Simulation summary

| crystal | symmetry | theory | result |
|---|---|---|---|
| CaAlTeBr3 | P3m1, trigonal | r²SCAN+D3 | cell volume per atom 32.6 Å³ per atom |
| Be(OH)F | Pna2_1, orthorhombic | HSE06 hybrid DFT | calculated minimum direct energy gap 9.08 eV |